cuprite (Cu2O), +0.75% uniaxial strain parallel to [111]
functional: r²SCAN
ΔE vs. the undeformed cell: 0.042 meV/atom
uniaxial stress (tension positive): 0.140 GPa

cubic Ag3FPo (space group Pm-3m)
functional: PET-MAD-S 1.6 (machine-learned potential)
atomic volume: 20.8 Å³/atom

hexagonal AlMo4N2Si (space group P-6m2)
functional: LDA
calculated electronic band gap: 0.00 eV

tetragonal Mg4OP2 (space group I4/mmm)
functional: LDA
static k value: 30.8

tetragonal ordered Hg0.5Zn0.5Se (space group P-4m2), at 6 GPa
functional: GGA-PBEsol
atomic volume: 23.4 Å³/atom

tetragonal Al2CoTi (space group P4/mmm)
functional: HSEsol
calculated electronic band gap: 0.00 eV

trigonal Cu2Se2Sr (space group P-3m1)
functional: GGA-PBEsol
wavenumber of the lowest-lying optical phonon at the Brillouin zone centre (negative if imaginary): 42.24 cm^-1

hexagonal InLaS2 (space group P63/mmc)
functional: GGA-PBEsol
calculated electronic band gap: 1.25 eV

monoclinic I6LuSb (space group C2), (001) biaxial strain, ε = +2%
functional: HSE06+D3(BJ)
calculated Eg (direct): 3.114 eV
ΔE vs. the undeformed cell: 3.486 meV/atom
average in-plane normal stress (+ tensile, − compressive): 0.686 GPa

monoclinic BiGe2InTe5 (space group Cm)
functional: HSE
calculated Eg (direct): 0.880 eV
harmonic mean of the directional hole effective masses: 0.198 m₀

Mg3ZnO4 (space group Pm-3m)
functional: r²SCAN
calculated electronic band gap: 3.04 eV

tetragonal InLaMgZn2 (space group I-4m2)
functional: rSCAN
remark: doubtful: it includes the strain energy of another functional's geometry
formation energy per atom: -0.43 eV per atom